First-principles data

Cr₃Ca/ZrO₂ interface | DFT-r2SCAN (remark: a learned potential made the glass) | vacuum work function of the electrode cleaved from the insulator 2.96 eV | work of separation W_sep without relaxation 3.12 J/m²